Calculated properties

Formula  Space group  Case  Theory  Remark  Result  observed
GeSi5  Imm2  neutral Si vacancy (next to 2 Ge and 2 Si), 30-atom cell, Si-rich  DFT-r2SCAN  doubtful: it includes the strain energy of another functional's geometry  E_form 3.72 eV  -
SrZn2Ag  P4/mmm  (110) facet, t_film = 7.3 Å  RPBE  -  N(E) within ~0.2 eV of EF 0.575 states/eV per atom  -
NbMoS4  P-6m2  point defect Bi(S) (next to 3 Mo), 25% Bi doping  optB88-vdW  -  N(E) within ~0.4 eV of EF 0.675 states/eV per atom  -
TiNb2MoSi8  C222  point defect Bi(Si) (next to 1 Mo, 2 Nb, 9 Si and 2 Ti), 6.25% Bi doping  DFT-PBEsol  -  N(E) within ~0.4 eV of EF 0.404 states/eV per atom  -
Cs2SnICl5  I4mm  -  PET-OMat-S (machine-learned potential)  doubtful: the cell and its end members may not have kept one structure  mixing enthalpy with respect to Fm-3m Cs2SnI6 and Fm-3m Cs2SnCl6 11.13 meV atom⁻¹  -
InAl2As3  P3m1  point defect Pb(Al) (site 1 of 2), in-plane biaxial strain of -1%, (0001) orientation (pseudocubic {111}), 1-in-8 substitution  DFT-PBEsol  -  theoretical occupied-unoccupied gap 0.000 eV  -
ordered AlAs0.875Sb0.125  C2  -  SevenNet-l3i5 (machine-learned potential)  -  E_form -0.45 eV/atom  -
Ag2Cd  Immm  (001) facet, t_film = 18.0 Å  DFT-PBE  -  γ_surf 0.85 J/m²  -
Bi3SbSe3Te3  P1  Ti substituting for Bi (site 1 of 3), 1 in 9  r²SCAN+rVV10  doubtful: it includes the strain energy of another functional's geometry  substitution energy -1.48 eV  -
ordered WS1.75Se0.25  P3m1  neutral point defect V(S) (site 1 of 7), cell size N_atoms = 48  PBE+D3(BJ)  -  theoretical occupied-unoccupied gap 0.043 eV  -
HfZrTi4N6  C2/m  (100) surface, 4.6 Å film  DFT-r2SCAN  doubtful: it includes the strain energy of another functional's geometry  γ_surf 3.15 J/m²  -
zinc-blende GaP  F-43m  (110) surface, 7.7 Å film  HSE06@PBE  -  electron affinity 3.94 eV  electron affinity 3.45 eV (single crystal, (110) face, cleaved surface, approximate preliminary value, photoemission)